First-principles data

Compound & System & Method & Remark & Fermi level depth below the valence band maximum (undoped host, rigid-band approximation, same hole concentration) [eV] & Density of states at E$_{F}$ with the host bands unperturbed and E$_{F}$ shifted to give the same hole concentration [per eV per cm³] \\
\hline
bulk SiGe (F-43m) in which 3.7% of the silicon sites are occupied by gallium (impurity density 8.7×10²⁰ cm⁻³) & ordered alloy, periodic array of neutral dopants, at the undoped r2SCAN lattice, no spin-orbit coupling & r2SCAN & not checked against measurements & 0.328 & 4.3e+21 \\